We ran PBE+D3(BJ) on a nanosheet of Sb₂OTe₂ (-1.5% biaxial strain in its plane) and found that its hole effective mass (harmonic mean over directions) is 0.457 mₑ.
When GeSi5N8 (I-4) (+1.5% biaxial strain in the (001) plane) is calculated with DFT-PBE (remark: doubtful), the hole effective mass (harmonic mean over directions) is 1.380 mₑ and the elastic strain energy is 4.760 meV atom⁻¹.
We ran DFT (LDA) on Al₂YSc₃N₆ (C2/m) and found that its hole effective mass (harmonic mean over directions) is 0.348 mₑ.
When SnPbCs₂I₆ (Pmc2₁) (-0.75% biaxial strain in the (001) plane) is calculated with DFT-PBE (remark: doubtful), the hole effective mass (harmonic mean over directions) is 0.667 mₑ.